Computed values

1. the reaction IrCp(CO)2* + O* → IrCp(CO)* + CO2* on Ir(100): RPBE//rev-vdW-DF2 (remark: an adsorbate's ring lies on the surface, and has nearly left its metal; the saddle is only one stage's, and another may be higher; DFT didn't follow the whole path) activation barrier with respect to the separately adsorbed reactants 2.02 eV